DFT results

Crystal; Symmetry; Method; Remark; Energy of mixing from InGaN2 and YGaN2 in the P3m1 structure [meV/atom]
YIn2Ga3N6; P31m; rev-vdW-DF2; doubtful: it includes the strain energy of another functional's geometry; -3.311